Relaxed structures from a DFT study of Ir on Si's site at the perfect screw dislocation in Si (Fd-3m)

They can include metastable forms and reference structures, such as a clean host or a free molecule. Learned potentials proposed many of the starting structures, and made any amorphous part.

The defect in the dipole's cell (IrSi575, charge -1), relaxed in r2SCAN:
576
Lattice="20.3435 -18.8596 1.9249 19.8426 18.8596 -1.9245 0 0 15.3992" pbc="T T T"
Si 28.894 9.807 -0.955
Si 13.281 8.973 -0.697
Si 26.663 9.056 -0.734
Si 13.278 6.616 -0.63
Si 15.503 9.775 -0.553
Si 24.412 13.005 -0.574
Si 17.765 5.876 -0.463
Si 24.446 5.916 -0.535
Si 19.984 6.681 -0.453
Si 19.974 9.038 -0.494
Si 22.197 9.841 -0.536
Si 15.499 12.133 -0.52
Si 22.188 12.2 -0.483
Si 17.719 12.935 -0.442
Si 17.794 3.521 -0.324
Si 17.694 15.29 -0.309
Si 19.906 16.104 -0.287
Si 13.569 -0.454 0.047
Si 32.235 0.304 0.03
Si 15.734 0.363 -0.032
Si 39.04 0.383 0.016
Si 19.837 18.456 -0.039
Si 5.591 0.441 0.083
Si 24.657 -3.507 0.388
Si 13.504 -2.813 0.358
Si 28.914 0.376 0.406
Si 5.485 2.787 0.359
Si 34.524 3.478 0.407
Si 26.881 -2.704 0.521
Si 11.319 -3.704 0.644
Si 32.314 2.652 0.566
Si 7.717 3.513 0.607
Si 11.307 -6.024 0.719
Si 7.712 5.889 0.7
Si 29.154 -6.643 0.824
Si 30.021 6.654 0.847
Si 30.022 9.015 0.922
Si 9.056 -6.692 1.044
Si 9.926 6.661 1.044
Si 9.926 9.028 0.961
Si 31.355 -5.83 1.15
Si 27.782 5.936 1.143
Si 31.33 -3.429 1.197
Si 27.79 3.595 1.196
Si 12.157 9.787 1.175
Si 25.549 9.841 1.234
Si 12.204 2.678 1.347
Si 14.41 5.846 1.34
Si 25.546 12.207 1.3
Si 6.761 -2.666 1.38
Si 16.633 6.646 1.436
Si 23.329 6.701 1.4
Si 16.625 9.003 1.387
Si 23.321 9.059 1.371
Si 18.847 9.806 1.431
Si 14.377 12.92 1.392
Si 4.542 -3.49 1.503
Si 33.574 -2.782 1.538
Si 25.583 2.773 1.517
Si 14.425 3.487 1.488
Si 21.108 5.901 1.478
Si 18.836 12.162 1.476
Si 21.055 12.966 1.466
Si 10.283 -0.551 1.603
Si 18.919 2.734 1.634
Si 21.132 3.544 1.609
Si 21.025 15.321 1.609
Si 25.53 0.418 1.839
Si 23.357 -0.387 1.91
Si 33.48 -0.435 1.869
Si 2.187 0.414 1.911
Si 12.403 0.354 1.881
Si 18.991 0.383 1.897
Si 35.702 0.366 1.937
Si 16.783 -0.432 1.95
Si 6.672 -0.341 2.03
Si 19.152 -16.124 2.187
Si 21.364 -15.308 2.205
Si 21.285 -3.54 2.203
Si 16.832 -2.785 2.182
Si 23.498 -2.728 2.247
Si 21.348 -12.952 2.334
Si 19.093 -6.7 2.336
Si 21.312 -5.894 2.344
Si 14.62 -3.591 2.288
Si 35.66 2.71 2.278
Si 4.359 3.574 2.286
Si 16.884 -12.218 2.378
Si 23.566 -12.147 2.407
Si 16.879 -9.861 2.425
Si 23.569 -9.788 2.438
Si 19.1 -9.056 2.381
Si 14.632 -5.947 2.419
Si 14.662 -13.022 2.471
Si 25.797 -6.623 2.509
Si 10.153 -2.775 2.512
Si 12.414 -9.098 2.624
Si 25.789 -8.979 2.574
Si 12.417 -6.748 2.63
Si 28.052 -3.485 2.574
Si 31.159 3.495 2.581
Si 28.035 -5.853 2.694
Si 8.812 2.869 2.654
Si 31.153 5.854 2.711
Si 8.707 0.562 2.931
Si 28.807 0.554 2.895
Si 28.895 9.82 2.899
Si 7.935 -5.871 3.036
Si 11.059 5.853 3.037
Si 32.498 -6.714 3.079
Si 28.911 2.864 3.091
Si 26.674 6.686 3.129
Si 26.668 9.05 3.129
Si 7.945 -3.501 3.155
Si 30.265 -2.749 3.199
Si 11.061 3.486 3.179
Si 13.283 6.641 3.22
Si 13.275 9.005 3.15
Si 24.445 5.921 3.32
Si 15.503 9.783 3.296
Si 22.194 9.835 3.311
Si 15.494 12.139 3.329
Si 24.408 12.995 3.264
Si 34.706 -3.584 3.448
Si 24.467 3.567 3.441
Si 17.758 5.869 3.384
Si 19.979 6.675 3.393
Si 19.971 9.032 3.354
Si 22.186 12.193 3.364
Si 17.714 12.941 3.409
Si 3.392 -2.721 3.486
Si 15.565 2.699 3.471
Si 17.782 3.512 3.521
Si 17.689 15.297 3.545
Si 36.919 -2.783 3.557
Si 22.252 2.763 3.553
Si 19.901 16.106 3.569
Si 26.765 -0.341 3.743
Si 3.235 -0.38 3.825
Si 20.104 -0.404 3.85
Si 36.874 -0.429 3.805
Si 15.606 0.356 3.825
Si 22.295 0.412 3.818
Si 39.08 0.383 3.85
Si 19.829 18.456 3.843
Si 13.38 -0.46 3.928
Si 5.402 0.434 3.901
Si 32.506 0.359 3.909
Si 22.492 -16.095 4.104
Si 18.033 -15.343 4.148
Si 17.954 -3.57 4.122
Si 20.165 -2.755 4.098
Si 24.641 -3.488 4.237
Si 13.49 -2.805 4.207
Si 30.39 -0.552 4.186
Si 5.471 2.793 4.211
Si 18.01 -12.987 4.281
Si 24.688 -12.932 4.335
Si 20.229 -12.18 4.269
Si 20.224 -9.822 4.308
Si 22.446 -9.017 4.348
Si 15.757 -6.727 4.332
Si 22.442 -6.658 4.295
Si 17.975 -5.924 4.255
Si 34.521 3.488 4.264
Si 13.542 -12.24 4.442
Si 15.759 -9.083 4.366
Si 24.664 -5.85 4.39
Si 26.862 -2.67 4.355
Si 32.299 2.685 4.413
Si 26.911 -12.149 4.504
Si 13.541 -9.888 4.504
Si 26.913 -9.793 4.515
Si 11.258 -3.529 4.458
Si 7.656 3.684 4.494
Si 11.266 -5.905 4.555
Si 7.67 6.003 4.567
Si 29.149 -6.682 4.684
Si 30.019 6.656 4.697
Si 29.142 -9.04 4.759
Si 9.93 9.025 4.816
Si 30.021 9.017 4.769
Si 9.05 -6.675 4.902
Si 9.922 6.668 4.891
Si 31.402 -6.015 5.006
Si 27.799 5.894 5.029
Si 31.411 -3.696 5.069
Si 27.806 3.529 5.116
Si 12.162 9.772 5.057
Si 25.537 9.859 5.078
Si 25.533 12.215 5.15
Si 6.77 -2.699 5.201
Si 12.214 2.65 5.225
Si 14.408 5.838 5.188
Si 23.32 6.704 5.249
Si 16.625 9.001 5.236
Si 23.315 9.061 5.221
Si 4.548 -3.507 5.341
Si 14.434 3.473 5.342
Si 21.1 5.904 5.326
Si 16.632 6.642 5.287
Si 18.849 9.805 5.28
Si 18.839 12.163 5.324
Si 14.382 12.912 5.253
Si 21.061 12.969 5.315
Si 33.596 -2.811 5.385
Si 25.58 2.784 5.375
Si 8.686 0.531 5.454
Si 18.91 2.736 5.479
Si 21.123 3.549 5.454
Si 21.034 15.327 5.457
Si 33.659 -0.456 5.737
Si 6.566 -0.374 5.736
Si 18.969 0.384 5.723
Si 25.663 0.438 5.663
Si 16.779 -0.434 5.753
Si 23.446 -0.374 5.756
Si 2.192 0.411 5.814
Si 35.824 0.358 5.791
Si 12.301 0.324 5.875
Si 19.166 -16.126 6.034
Si 16.826 -2.785 6.023
Si 21.377 -15.316 6.053
Si 14.616 -3.594 6.133
Si 21.289 -3.531 6.057
Si 23.504 -2.717 6.106
Si 35.674 2.7 6.119
Si 4.357 3.572 6.143
Si 21.355 -12.959 6.183
Si 16.885 -12.212 6.23
Si 19.101 -9.051 6.233
Si 19.094 -6.695 6.19
Si 21.314 -5.887 6.197
Si 14.664 -13.015 6.331
Si 23.573 -12.156 6.258
Si 16.88 -9.855 6.278
Si 23.567 -9.799 6.288
Si 14.633 -5.949 6.261
Si 12.409 -9.089 6.448
Si 25.793 -9.016 6.418
Si 12.409 -6.733 6.433
Si 25.787 -6.654 6.353
Si 28.007 -3.506 6.396
Si 8.82 2.755 6.361
Si 31.125 3.479 6.447
Si 28.012 -5.871 6.539
Si 10.163 -2.885 6.505
Si 31.136 5.848 6.561
Si 30.364 -0.59 6.676
Si 28.892 9.815 6.748
Si 10.266 -0.578 6.78
Si 7.918 -5.867 6.894
Si 30.257 -2.899 6.916
Si 11.042 5.848 6.883
Si 32.506 -6.738 6.989
Si 7.915 -3.501 7.034
Si 28.906 2.763 7.049
Si 11.029 3.479 7.003
Si 26.652 6.73 6.956
Si 13.282 8.97 7.007
Si 26.656 9.075 6.966
Si 13.279 6.614 7.071
Si 15.503 9.774 7.148
Si 24.413 13.001 7.125
Si 17.765 5.876 7.237
Si 24.439 5.927 7.166
Si 19.986 6.68 7.247
Si 19.974 9.038 7.206
Si 22.198 9.84 7.164
Si 15.499 12.133 7.185
Si 22.188 12.199 7.217
Si 34.706 -3.594 7.31
Si 3.41 -2.724 7.329
Si 15.583 2.708 7.33
Si 24.451 3.572 7.293
Si 17.718 12.935 7.26
Si 36.915 -2.785 7.418
Si 22.239 2.767 7.398
Si 17.795 3.522 7.376
Si 17.692 15.291 7.397
Si 19.904 16.104 7.416
Si 32.388 0.308 7.608
Si 22.276 0.413 7.631
Si 13.572 -0.452 7.747
Si 3.362 -0.38 7.69
Si 20.074 -0.403 7.681
Si 26.645 -0.378 7.691
Si 36.864 -0.437 7.706
Si 15.737 0.365 7.669
Si 39.054 0.382 7.723
Si 19.83 18.455 7.677
Si 5.589 0.439 7.786
Si 20.154 -2.754 7.945
Si 28.759 0.543 7.936
Si 22.488 -16.094 7.967
Si 18.04 -15.341 7.992
Si 17.943 -3.565 7.97
Si 18.014 -12.987 8.128
Si 20.232 -12.181 8.115
Si 22.438 -6.664 8.145
Si 17.967 -5.921 8.105
Si 24.641 -3.506 8.086
Si 13.505 -2.811 8.058
Si 5.484 2.784 8.061
Si 34.521 3.465 8.099
Si 24.689 -12.932 8.195
Si 20.224 -9.825 8.156
Si 15.753 -9.083 8.217
Si 22.444 -9.021 8.197
Si 15.748 -6.726 8.184
Si 24.66 -5.865 8.236
Si 26.86 -2.702 8.226
Si 32.302 2.64 8.227
Si 13.526 -12.232 8.294
Si 11.32 -3.702 8.344
Si 7.716 3.51 8.308
Si 26.904 -12.131 8.403
Si 13.525 -9.867 8.352
Si 26.908 -9.781 8.393
Si 11.308 -6.021 8.42
Si 7.71 5.885 8.402
Si 29.144 -6.676 8.532
Si 29.144 -9.037 8.612
Si 30.017 6.665 8.552
Si 30.023 9.024 8.623
Si 9.056 -6.687 8.746
Si 9.925 6.656 8.747
Si 9.925 9.021 8.668
Si 31.366 -5.923 8.865
Si 31.355 -3.563 8.943
Si 27.755 3.681 8.929
Si 27.764 5.999 8.863
Si 12.16 9.769 8.889
Si 25.548 9.845 8.942
Si 12.204 2.679 9.048
Si 14.41 5.847 9.043
Si 25.545 12.21 9.003
Si 6.761 -2.668 9.08
Si 16.634 6.646 9.137
Si 23.328 6.704 9.105
Si 16.625 9.003 9.089
Si 23.32 9.062 9.073
Si 18.847 9.805 9.131
Si 14.374 12.918 9.097
Si 4.543 -3.494 9.202
Si 33.575 -2.808 9.233
Si 25.569 2.791 9.219
Si 14.426 3.488 9.19
Si 21.107 5.902 9.181
Si 18.836 12.161 9.178
Si 21.055 12.965 9.167
Si 10.285 -0.55 9.303
Si 18.92 2.735 9.337
Si 21.133 3.545 9.314
Si 21.024 15.32 9.31
Si 25.492 0.435 9.531
Si 33.452 -0.468 9.562
Si 23.33 -0.381 9.608
Si 35.678 0.348 9.633
Si 2.182 0.412 9.619
Si 12.405 0.355 9.581
Si 18.992 0.385 9.606
Si 16.784 -0.43 9.654
Si 6.673 -0.342 9.731
Si 19.155 -16.125 9.889
Si 21.366 -15.309 9.907
Si 21.28 -3.54 9.903
Si 16.834 -2.784 9.884
Si 23.49 -2.723 9.947
Si 21.347 -12.954 10.035
Si 19.091 -6.701 10.037
Si 21.309 -5.894 10.046
Si 14.621 -3.589 9.989
Si 35.65 2.695 9.975
Si 4.358 3.573 9.988
Si 16.881 -12.223 10.077
Si 23.565 -12.151 10.108
Si 16.877 -9.864 10.125
Si 23.565 -9.793 10.139
Si 19.098 -9.058 10.081
Si 14.633 -5.945 10.12
Si 14.658 -13.03 10.169
Si 25.787 -6.634 10.207
Si 10.154 -2.774 10.212
Si 12.415 -9.093 10.325
Si 25.783 -8.987 10.274
Si 12.418 -6.744 10.331
Si 28.033 -3.51 10.263
Si 31.158 3.471 10.269
Si 28.02 -5.87 10.393
Si 28.799 0.547 10.411
Si 8.812 2.868 10.355
Si 31.155 5.837 10.4
Si 8.708 0.561 10.631
Si 28.896 9.823 10.603
Si 7.935 -5.869 10.738
Si 11.059 5.853 10.74
Si 32.502 -6.739 10.809
Si 30.246 -2.797 10.846
Si 28.91 2.844 10.757
Si 26.667 9.062 10.845
Si 7.946 -3.5 10.856
Si 11.061 3.485 10.88
Si 13.284 6.639 10.927
Si 26.672 6.702 10.856
Si 13.276 9.003 10.863
Si 24.446 5.924 11.026
Si 15.504 9.784 10.998
Si 22.194 9.835 11.013
Si 15.493 12.14 11.032
Si 24.409 12.995 10.968
Si 17.758 5.869 11.085
Si 19.979 6.675 11.095
Si 19.971 9.032 11.055
Si 22.186 12.193 11.065
Si 17.713 12.942 11.11
Si 34.697 -3.585 11.159
Si 3.392 -2.723 11.186
Si 15.566 2.699 11.172
Si 17.783 3.512 11.223
Si 24.469 3.569 11.153
Si 17.685 15.299 11.247
Si 36.909 -2.783 11.262
Si 22.256 2.764 11.26
Si 19.898 16.107 11.269
Si 26.781 -0.33 11.383
Si 3.237 -0.381 11.528
Si 36.824 -0.433 11.529
Si 15.607 0.356 11.528
Si 22.308 0.414 11.534
Si 19.821 18.457 11.541
Si 13.381 -0.459 11.63
Si 20.113 -0.402 11.559
Si 32.4 0.306 11.602
Si 5.402 0.435 11.602
Si 39.044 0.379 11.56
Si 22.49 -16.096 11.807
Si 18.025 -15.351 11.846
Si 17.956 -3.569 11.824
Si 20.168 -2.754 11.801
Si 30.261 -0.619 11.769
Si 24.649 -3.479 11.928
Si 13.491 -2.804 11.907
Si 5.472 2.795 11.912
Si 18.006 -12.993 11.981
Si 24.687 -12.932 12.036
Si 20.226 -12.182 11.97
Si 20.223 -9.823 12.009
Si 22.446 -9.015 12.049
Si 15.758 -6.728 12.032
Si 22.445 -6.655 11.996
Si 17.975 -5.925 11.956
Si 26.867 -2.651 12.042
Si 34.507 3.471 11.958
Si 13.539 -12.247 12.14
Si 15.758 -9.086 12.066
Si 24.668 -5.841 12.088
Si 32.29 2.65 12.104
Si 26.91 -12.148 12.205
Si 13.541 -9.893 12.203
Si 26.912 -9.792 12.216
Si 11.259 -3.528 12.158
Si 7.657 3.687 12.194
Si 11.267 -5.903 12.256
Si 7.671 6.006 12.267
Si 29.144 -6.677 12.387
Si 30.028 6.641 12.394
Si 29.139 -9.035 12.462
Si 9.93 9.033 12.517
Si 30.023 9.005 12.466
Si 9.052 -6.673 12.603
Si 9.922 6.673 12.591
Si 31.388 -5.996 12.715
Si 27.818 5.855 12.729
Si 31.375 -3.673 12.771
Si 27.842 3.473 12.82
Si 12.157 9.791 12.762
Si 25.536 9.862 12.788
Si 6.77 -2.698 12.901
Si 12.214 2.649 12.925
Si 14.409 5.835 12.89
Si 16.626 9.001 12.936
Si 23.316 9.061 12.923
Si 25.533 12.218 12.856
Si 4.549 -3.507 13.042
Si 14.434 3.471 13.043
Si 21.101 5.903 13.029
Si 16.632 6.642 12.987
Si 23.321 6.703 12.954
Si 18.849 9.805 12.98
Si 18.84 12.163 13.023
Si 14.378 12.92 12.954
Si 21.061 12.97 13.014
Si 33.57 -2.813 13.085
Si 25.601 2.774 13.077
Si 8.688 0.531 13.153
Si 18.912 2.735 13.181
Si 21.125 3.548 13.159
Si 21.035 15.327 13.154
Si 6.569 -0.374 13.435
Si 18.974 0.383 13.428
Si 25.738 0.432 13.36
Si 33.513 -0.474 13.49
Si 16.782 -0.435 13.456
Si 23.499 -0.372 13.462
Si 35.721 0.34 13.512
Si 2.188 0.413 13.511
Si 12.3 0.323 13.575
Si 19.156 -16.128 13.736
Si 16.827 -2.786 13.724
Si 21.37 -15.316 13.753
Si 14.616 -3.595 13.833
Si 21.3 -3.528 13.758
Si 23.519 -2.716 13.806
Si 35.653 2.69 13.823
Si 4.356 3.576 13.841
Si 21.355 -12.958 13.883
Si 16.879 -12.219 13.929
Si 19.1 -9.053 13.933
Si 19.097 -6.695 13.89
Si 21.317 -5.886 13.897
Si 14.658 -13.028 14.028
Si 23.575 -12.149 13.958
Si 16.878 -9.86 13.977
Si 23.575 -9.789 13.987
Si 14.632 -5.95 13.96
Si 12.409 -9.093 14.146
Si 25.803 -8.994 14.116
Si 12.409 -6.736 14.132
Si 25.81 -6.624 14.051
Si 28.063 -3.424 14.073
Si 8.821 2.755 14.06
Si 31.162 3.468 14.15
Si 28.037 -5.812 14.237
Si 10.163 -2.885 14.205
Ir 30.363 -0.318 14.217
Si 31.147 5.837 14.26
Si 30.283 -2.591 14.537
Si 10.265 -0.578 14.48
Si 7.918 -5.867 14.595
Si 11.042 5.849 14.581
Si 32.496 -6.711 14.695
Si 7.915 -3.501 14.734
Si 28.988 2.628 14.708
Si 11.029 3.48 14.702
Si 26.666 6.703 14.651
Si 34.693 -3.586 15.009
Si 3.41 -2.722 15.028
Si 15.582 2.706 15.029
Si 24.464 3.56 14.991
Si 36.906 -2.783 15.118
Si 22.248 2.762 15.098
Si 22.304 0.409 15.329
Si 3.366 -0.378 15.384
Si 20.093 -0.403 15.38
Si 26.732 -0.38 15.418
Si 36.844 -0.433 15.393
Si 20.16 -2.754 15.644
Si 22.487 -16.092 15.665
Si 18.025 -15.35 15.692
Si 17.947 -3.564 15.669
Si 18.008 -12.993 15.828
Si 20.227 -12.184 15.814
Si 22.443 -6.664 15.844
Si 17.969 -5.921 15.804
Si 24.692 -12.926 15.894
Si 20.224 -9.827 15.855
Si 15.754 -9.082 15.916
Si 22.445 -9.02 15.895
Si 15.749 -6.725 15.883
Si 24.666 -5.862 15.936
Si 13.53 -12.233 15.991
Si 13.528 -9.869 16.05
Si 26.907 -12.12 16.101
Si 26.915 -9.766 16.09
Si 29.149 -9.013 16.309
